amorphous InGaZnO4 of low density (5.53 g/cm³), O atom (bonded to 2 In and 1 Ga; 2.03 Å from the defect) at interstitial H (charge -1; as a hydroxyl; nearest metals In at 2.6 Å, Ga at 2.6 Å, Ga at 3.1 Å, In at 3.3 Å and Ga at 3.4 Å)
functional: LAK on r²SCAN geometries
remark: such values missed their lab check; a learned potential made the glass; metals trap two of the electrons, and in HSE06 such forms are almost never as stable as charge +1
¹⁷O quadrupole coupling constant (C_Q): -3.03 MHz

gas-phase dissociation EtOH → C2H5 + OH, parent molecule: ethanol
functional: r²SCAN-D4//ωB97X-D3(BJ)
remark: not checked against measurements
bond cleavage energy at 0 K: 3.67 eV

As2Se3 (diarsenic triselenide) (C2/m, no. 12), fluorine on the selenium site (F_Se), 4i Wyckoff site, 3 As neighbours, mean distance 2.64 Å
functional: r²SCAN+rVV10
Bader charge on F for defect charge state q = +1: -0.71 e
Bader charge on F for defect charge state q = -1: -0.73 e

gas-phase reaction ZnCl2(NCMe) → ZnCl2 + MeCN, NCMe: acetonitrile
functional: a collision-limit estimate on ωB97M-V//PBE0-D3(BJ)
remark: not checked against measurements
log10 of the upper-bound first-order rate constant (s⁻¹) in the high-pressure limit at 200 °C: 8.6
log10 of the upper-bound first-order rate constant (s⁻¹) in the high-pressure limit at 300 °C: 9.7
log10 of the upper-bound first-order rate constant (s⁻¹) in the high-pressure limit at 400 °C: 10.5

bare W(110), reaction [C2H5S]* + Hf(NMe2)4 → NMe2* + [C2H5S]Hf(NMe2)3 (Hf(NMe2)4 = tetrakis(dimethylamido)hafnium) at a full inhibitor layer of ethanethiol (bound by EtSH → C2H5S* + ½ H2; 6.1 per nm²), less one molecule per cell,, 1.48 nm² cell, gas at 10 Pa
functional: transition-state theory on r²SCAN+rVV10
remark: not checked against measurements; from a constrained structure, not a true saddle; with estimated vibrations
log10 of the pre-exponential factor for the reaction from the adsorbed state in s⁻¹ at 250 °C: 8.5
log10 of the rate constant from the adsorbed state in s⁻¹ at 250 °C: -9.5

α-aluminum(III) oxide (R-3c, no. 167), calcium on the aluminum site (Ca_Al), total magnetic moment 3 μB for q = +2 and 2 μB for q = +1
functional: r²SCAN
remark: the spin is unsure; one charge would lose its carrier to a band; this method missed its lab check
(2+/+) defect level above the top of the valence band: -0.26 eV
(2+/+) defect level below the bottom of the conduction band: 7.41 eV

cluster of 4 Cu atoms on α-cristobalite SiO2(101) with 4.9 surface Cl per nm², putative global minimum, unreacted with the surface
functional: rev-vdW-DF2
remark: the same calculation in r2SCAN+rVV10 missed its lab check; rests on an intact structure that is metastable against reacting with the surface; the flat form isn't level
energy gain per atom on clustering of isolated adatoms (positive if clustering is favorable): 1.59 eV
adatom detachment energy (one atom, final state an isolated adatom): 2.43 eV
formation energy per atom with respect to bulk metal: 1.82 eV
Eb = (E_slab + n E_atom − E_cluster/slab)/n: 1.77 eV
splitting energy into 2-atom + 2-atom adsorbed clusters: 1.31 eV

the gas-phase dissociative ionization e⁻ + CH2ClI → CH2I⁺ + Cl + 2 e⁻
functional: r²SCAN-D4//ωB97X-D3(BJ)
0 K thermochemical limit for the reaction: 11.73 eV

the gas-phase ion-pair formation e⁻ + MoOF2 → MoF2⁺ + O⁻ + e⁻
functional: CCSD(T)//ωB97X-D3(BJ)
remark: not checked against measurements; some of this molecule's thresholds have a large triples correction
0 K thermochemical limit for the reaction: 14.32 eV

dissociation of adsorbed MoO(NH)Cl into adsorbed MoONCl and H on Mo/N-terminated β-Mo2N(001)
functional: rev-vdW-DF2
nitrogen-hydrogen distance in the activated complex (bond being broken): 1.42 angstrom
magnitude of the imaginary frequency at the transition state in the rigid-slab approximation: 1279 cm⁻¹
net QTAIM charge on the adsorbate in the transition state: -1.22 e
ZPE(TS) − ZPE(reactant state): -0.17 eV

HfZrO4 (Pc), C on O's site next to a vacancy of O, polar orthorhombic phase, Hf and Zr in alternate (001) planes, charge +1, spin 1/2, on the O site with 2 Hf and 2 Zr at a mean 2.19 Å and the O site with 2 Hf and 2 Zr at a mean 2.19 Å, about C1 symmetry, nucleus: O with 2 Hf at 2.06 to 2.12 Å and 1 Zr at 2.11 Å, 2.83 Å from the atom with the most spin
functional: r²SCAN on HSE06 geometries
remark: this charge is never the stable one; in a test radical the isotropic part was over 25% off the all-electron value
isotropic ¹⁷O HFCC: -9.39 MHz
¹⁷O axial hyperfine parameter b with A∥ = a + 2b: -4.63 MHz

non-crystalline In–Ga–Zn oxide with [In]:[Ga]:[Zn] = 2:1:1, In atom (neighbours O at 2.07, 2.09, 2.20, 2.23, 2.26 and 2.30 Å; nearest metal In at 3.17 Å; 2.73 Å from the defect) at interstitial H (charge 0; as H on metal; nearest metals Zn at 1.7 Å, In at 2.5 Å, Ga at 2.6 Å, In at 2.7 Å and In at 2.7 Å)
functional: r²SCAN
remark: a learned potential made the glass; this method's Ga and In couplings were 30 to 70% too small in two measured radicals; the isotropic part lacks core polarization; this form is never the stable one in HSE06
¹¹⁵In isotropic hyperfine coupling constant: -44.6 MHz
A_min(¹¹⁵In) (hyperfine principal value of smallest magnitude): -43.5 MHz
middle eigenvalue of the In-115 hyperfine matrix (ordered by magnitude): -44.8 MHz
¹¹⁵In hyperfine interaction along the principal axis of strongest coupling: -45.5 MHz